Computed values

[binary-encounter-Bethe (BEB) theory on G0W0 levels//ωB97X-D3(BJ)] gaseous RhCp(py), name: (cyclopentadienyl)(pyridine)rhodium (remark: not checked against measurements): total electron-impact ionization cross section at 8 eV = 0.164 Å², total electron-impact ionization cross section at 10 eV = 1.35 Å², total electron-impact ionization cross section at 12 eV = 3.44 Å², total electron-impact ionization cross section at 15 eV = 7.21 Å², total electron-impact ionization cross section at 20 eV = 14.1 Å², total electron-impact ionization cross section at 30 eV = 23.9 Å²
[r2SCAN] amorphous indium-gallium oxide (1:5 In:Ga), O atom (neighbours Ga at 1.82 Å (which has 5 O), Ga at 1.89 Å (5 O), Ga at 1.92 Å (5 O)), non-defective cell, melt-quench realization 7 (remark: not checked against measurements; a learned potential made the glass): initial-state O 1s binding-energy shift (relative to its element's mean in the defect-free film) = -0.55 eV
[harmonic transition-state theory on optB88-vdW//rev-vdW-DF2] CH3OH(ads) → CH3O(ads) + H(ads) on Mo(110) at an I precoverage of 6.2 nm⁻², A = 1.12 nm² (remark: the same calculation in rev-vdW-DF2 missed its lab check on clean surfaces' barriers; any barrier to entering the layer is left out): log10 of the reaction probability per collision from the gas (300 °C, if the layer doesn't block it) = -1.1
[DD-r2SCAN] wurtzite gallium(III) nitride, Li–Mg defect pair (Li_Ga–Mg_Ga), spin magnetic moments of 2 and 1 μB in charge states +1 and 0, respectively (remark: the same atoms are lower as another defect; such barriers missed their lab check, and real ones can be far lower): classical capture barrier from the configuration-coordinate curves (electron capture at charge +1) = 0.87 eV
[ωB97X-D3(BJ)] transition state of the gas-phase protolysis Si(CH3)3(N(CH3)2) + PH3 → CH3N(CH3)Si(CH3)2PH2 + CH4, S = 0 pathway: magnitude of the imaginary frequency = 997 cm-1, Si-H distance (additional bond between the two reactants) = 1.76 Å, Si-H Mayer bond order (additional bond between the two reactants) = 0.22, total Hirshfeld charge on the first reactant's atoms = 0.23 e
[PBEsol] Bi at the metal/ceramic-type coincidence boundary joining Cu(111) to the Si-terminated (111) face of 3C-SiC, 0.72 nm² of interface per solute atom, surface cell ratio 13:9, relative rotation 13.9°, residual SiC strain -1.4% / -1.4% (remark: the same calculation in r2SCAN missed its lab check; an idealized interface, with no sites tried inside the SiC; the conductor would break within itself first): Rice-Wang change in the work of separation per solute atom (negative if embrittling) (solute on the Cu fracture surface) = -2.08 eV
[HSE06 ΔSCF on r2SCAN+rVV10 geometries] bare Ge(100), with buckled dimers (p(2×2)), Si atom (bonded to 4 O) of intact adsorbed Si(OEt)4, coverage 0.78 per nm² (remark: its lab check passed, but had no case like this): core-level Si 2p3/2 binding energy (from the vacuum level of the adsorbate-free surface, calibrated to one measured line) = 107.85 eV
[rev-vdW-DF2] Ag_Si defect 4.5 Å beneath the Mo/Si-terminated tetragonal MoSi2(110) surface (remark: this method missed its lab check on pure metals; run without spin, though it may be magnetic): substitution energy (Ag taken from solid Ag, Si returned to solid Si) = 3.02 eV
[ωB97M-V//ωB97X-D3(BJ)] protolysis reaction RhF6(g) + HN(CH3)2(g) → Rh(N(CH3)2)F5(g) + HF(g) (remark: this method missed its lab check on activation energies; spin-contaminated): activation enthalpy at 298 K (from separated reactants, doublet path) = -136.2 kJ/mol
[HSE06-D3(BJ) on r2SCAN+rVV10 geometries] one Si atom on free-standing graphene with a divacancy (remark: barely checked against measurements; bonds of the sheet break open): energy relative to an adatom on the pristine sheet (at its deepest site) = -7.93 eV
[PBEsol on HSE06 geometries] beta-gallia in C2/m, Os substitutional on Ga (Os_Ga), charge +1, spin 1, on the Ga site with 6 O at a mean 2.00 Å, about Cs symmetry, nucleus: Os with 6 O at 1.96 to 2.06 Å, part of the defect and with the most spin (remark: transition-metal guests' couplings missed their lab check; the orbital term is left out, and may be large; the isotropic part lacks core polarization): axial ¹⁸⁹Os hyperfine coupling b (A∥ = a + 2b) = 42.5 MHz
[binary-encounter-Bethe (BEB) theory on Hartree-Fock orbitals with an ωB97M-V threshold] gaseous GeH2I2, name: diiodogermane (remark: this method missed its lab check): peak total electron-impact ionization cross section = 14.5 Å²